Calculated properties

trigonal ordered ReS0.75Te1.25 (P3m1) by rVV10 (remark: doubtful) → c lattice constant 27.31 angstrom
trigonal Nb8Al2C3N3 (P-3m1) by PW91 (remark: doubtful: it includes the strain energy of another functional's geometry) → formation energy from the elements -0.8 eV atom⁻¹
triclinic Cd2B2O5 (P-1), +1.5% (010) biaxial strain, out-of-plane dimension fixed by PET-OMAD-S (machine-learned potential) → E_strained − E_unstrained 4.052 meV atom⁻¹, mean in-plane stress σ∥ (positive = tensile) 3.578 GPa
orthorhombic ordered Hf0.25Zr0.25Ti0.5O2 (C222), -1% [010] uniaxial strain by LAK → calculated Eg^dir 2.791 eV
tetragonal ordered CaHf0.5Zr0.5O3 (P4/mmm) by DFT (PBEsol) → formation energy from the elements -3.3 eV atom⁻¹
orthorhombic ordered Cd0.5Hg0.5Te (Pmn21) by Stillinger-Weber (force field) → B0 42 GPa
In2AlGaAs4 (Pm) by PET-OMat-S (machine-learned potential) → formation energy from the elements -0.3 eV atom⁻¹
2H-SiC (P63mc), -1.5% uniaxial strain along [11-20] by PBE0@PBE → calculated E_gap 3.7 eV; vs observed: unstrained SiC (2H, P63mc): band gap = 3.2 eV